{"compound": "Pm(0001) on a Ca4P2O(001) substrate", "method": "r2SCAN+rVV10 with HSE06 band edges", "remark": "this method failed a lab check: a barrier's change between two metals on one substrate; 4f levels left out", "electron Schottky barrier [eV]": 0.302, "hole Schottky barrier [eV]": 1.73}
{"compound": "R3m MoS2(0001) on P63/mmc MoSe2(0001), fit 2", "method": "r2SCAN+rVV10 with HSE06 band edges", "barrier height for holes going from the film to the substrate [eV]": -0.368, "barrier height for electrons going from the substrate to the film [eV]": -0.359}
{"compound": "HfB2(10-11) deposited on ZrB2(10-11)", "method": "r2SCAN+rVV10", "interfacial work of separation [J/m2]": 6.57, "shortest distance across the interface [Å]": 1.83, "junction contact potential [eV]": 0.214}
{"compound": "Co2Al9(001) deposited on Au(111), lattice match 3", "method": "r2SCAN+rVV10", "interfacial work of separation [J/m2]": 2.75, "shortest distance across the interface [Å]": 2.51, "junction contact potential [eV]": -0.941}